First-principles data

crystal; case; theory; remark; result
Si-decorated (21-31) twin boundary in hcp Ru; substituting for Ru 1.3 Å from the boundary plane, one solute atom per 0.93 nm²; r²SCAN; this method missed its lab check; segregation energy from substitutional solution in bulk ruthenium (negative when the solute is bound) -1.13 eV
free pair of neutral potassium and titanium atoms; lowest electronic state found; scalar-relativistic r2SCAN; -; "excitation energy from the lowest to the next electron configuration found at 1.2 Å 0.50 eV; excitation energy from the lowest to the next electron configuration found at 1.3 Å 0.66 eV; excitation energy from the lowest to the next electron configuration found at 1.4 Å 0.57 eV; excitation energy from the lowest to the next electron configuration found at 1.5 Å 0.61 eV; excitation energy from the lowest to the next electron configuration found at 1.6 Å 0.65 eV; excitation energy from the lowest to the next electron configuration found at 1.8 Å 0.75 eV"
amorphous InGaZnO4 of low density (4.75 g/cm³); "O atom (bonded to 1 In and 2 Ga; 2.90 Å from the defect) at an O vacancy (charge 0; the missing O was bonded to 1 In, 2 Ga and 1 Zn; nearest metals Ga at 1.6 Å, In at 2.1 Å, Ga at 2.2 Å, Zn at 2.5 Å and Ga at 2.9 Å)"; r²SCAN; "such values missed their lab check; a learned potential made the glass"; "C_Q (e²qQ/h) of ¹⁷O 5.69 MHz; η (EFG) 0.15"
amorphous Ta2O5 with 4.7 OH per 100 Å² of surface; "reaction O-H* + MoO2Cl2 → O-MoOCl2(OH)* at a full inhibitor layer of trimethoxy(propyl)silane (bound by Si(nPr)(OMe)3 + H* → SiC5H13O2* + CH4O; 1.6 per nm²), 1.27 nm² cell, gas at 10 Pa"; transition-state theory on r2SCAN+rVV10; "not checked against measurements; one patch of a glass that a learned potential made; the product can fall back, so it assumes a further step that takes 1 s; the slab has a lower form; with estimated vibrations"; "log10 of net reaction events per site per second at 250 °C, disregarding competing reactions -4.9; log10 of net reaction events per site per second at 400 °C, disregarding competing reactions -6.9; log10 of net reaction events per site per second at 550 °C, disregarding competing reactions -8.1"
gaseous GeMeI3⁺; doublet, rearranged, cation of: triiodo(methyl)germane; ωB97X-D3(BJ); -; "d(Ge–C) 1.922 Å; d_min(Ge–I) 2.419 Å"
interstitial O at the coincidence interface of C54 TiSi2(001) with Si-terminated 3C-SiC(111); one solute atom per 0.59 nm², matched at 3:7 surface cells, rotated by 10.7°, SiC strained by 1.6% and 1%, with a the shortest axis and c the longest; r²SCAN; "not checked against measurements; an idealized interface, with no sites tried inside the SiC"; bulk-to-free-surface segregation energy of an interstitial solute, bulk TiSi2 to TiSi2 fracture surface (negative ⇒ segregation favoured) -3.38 eV
native oxide of tungsten, modeled as amorphous WO3 with 4.1 OH per nm²; "reaction Ru(cymene)(chd) → C16H21Ru* + H* (by C-H scission; Ru(cymene)(chd) = (1,3-cyclohexadiene)(p-cymene)ruthenium), 1.46 nm² cell"; r2SCAN+rVV10; one patch of a glass that a learned potential made; "Bader charge on the reacting W atom in the transition state 2.86 e; Bader charge on the reacting O atom in the transition state -0.98 e; Bader charge on the reacting C atom in the transition state -0.43 e; Bader charge on the reacting H atom in the transition state 0.34 e"
gaseous Co(OH)⁺; quartet, cation of: hydroxocobalt; ωB97X-D3(BJ); -; "harmonic normal-mode frequency no. 1 of 3 counted from the lowest 645 cm^-1; harmonic normal-mode frequency no. 2 of 3 counted from the lowest 785 cm^-1; harmonic normal-mode frequency no. 3 of 3 counted from the lowest 3816 cm^-1"
free-standing Hf0.5Zr0.5O2 slab (parent phase: tetragonal P42/nmc, orientation: (112), cation layers: 8); indexed on a 3.6 × 3.6 × 5.2 Å cell, Hf and Zr in alternate planes, 2×1 cell, bare; LDA on r2SCAN+rVV10 geometries; "not checked against measurements; it may have no barrier to the lower form; only metastable"; "surface formation energy (mean of both faces) 1.88 J/m²; ΔE vs. bulk monoclinic (P21/c) 623.7 meV per cation; magnitude of the vacuum-level offset between the two faces 0.00 eV"
(100) surface of HfF4 with one extra HfF4 unit; reaction Hf(HCOO)* + 3 F* → HfF3(HCOO)(g) at the added Hf atom (originally bonded to 6 F), 1.52 nm² cell; ωB97M-V//r2SCAN+rVV10; not checked against measurements; E_des(etch product) 2.91 eV
SiMe2Cl2 adsorbed on α-quartz SiO2(0001) with 9.7 geminal silanols per nm²; coverage 0.70 per nm², intact; ωB97M-V//r2SCAN+rVV10; the same calculation in r2SCAN+rVV10 missed its lab check; adsorption energy (negative if bound) -0.41 eV
adlayer of atomic Si on Si/Ti-terminated C54-TiSi2(131) (axes a < b < c); 1.11 nm² cell; RPBE//rev-vdW-DF2; "not checked against measurements; lies above a mixture of thinner and denser layers in rev-vdW-DF2"; "mean energy of formation per adsorbate from SiH4(g) and H2(g) at 3.6 per nm² -0.35 eV; mean energy of formation per adsorbate from SiH4(g) and H2(g) at 5.4 per nm² -0.20 eV"
In-doped wurtzite AlN with In on 33.3% of cation sites; (0001) film at -2% biaxial strain, one quasi-random Al32In16N48 cell, uniform polarization reversal through the layered hexagonal structure; r²SCAN; "the same calculation in r2SCAN+rVV10 missed its lab check; real films switch at far lower fields"; "theoretical intrinsic coercivity from the steepest slope of the polarization-reversal path, forward 53.7 MV/cm; intrinsic coercive field from the maximum slope of the switching path, backward 54.9 MV/cm"
e + MoCl(CO) → Cl + Mo(CO)+ + 2e (dissociative ionization, gas phase); -; B2GP-PLYP-D3(BJ)//ωB97X-D3(BJ); not checked against measurements; thermochemical threshold at 0 K 11.10 eV
clean Mo(110) vs. amorphous SiO2 with 4.1 OH/nm²; initial uptake of trimethylgallium with no inhibitor, precursor at 10 Pa; transition-state theory on rev-vdW-DF2//r2SCAN+rVV10 (no better than guessing on published processes); "this method missed its lab check on sticking probabilities; first steps on ideal surfaces, not a film's selectivity; one patch of a glass that a learned potential made; the slab has a lower form; this approach missed its lab check on selectivity; uptake on Mo(110) may be too high"; "base-10 logarithm of the uptake rate on Mo(110) relative to SiO2 at 150 °C 1.4; base-10 logarithm of the uptake rate on Mo(110) relative to SiO2 at 250 °C 2.1; base-10 logarithm of the uptake rate on Mo(110) relative to SiO2 at 350 °C 2.6"
amorphous HfO2 with 6.7 OH per nm²; "bis(cyclopentadienyl)dimethylhafnium adsorbed on a full inhibitor layer of acetylacetone (enol) (bound by Hacac + OH* → C5H7O2* + H2O; 3.3 per nm²), 1.19 nm² cell"; ωB97M-V//r2SCAN+rVV10; "not checked against measurements; one patch of a glass that a learned potential made"; molecular adsorption energy, E(surface + molecule) − E(surface) − E(molecule) -0.76 eV